{"formula": "tetragonal Hf2SnGeO8", "sg": "#119", "case": "+0.75% shear strain between [110] and [001]", "xc": "DFT (r2SCAN)", "electron effective mass m* [m0]": 0.45}
{"formula": "Mn2AlB2 MAB phase", "sg": "Cmmm", "case": "spins parallel", "xc": "DFT (r2SCAN)", "net magnetic moment μ [Bohr magnetons per atom]": 0.93}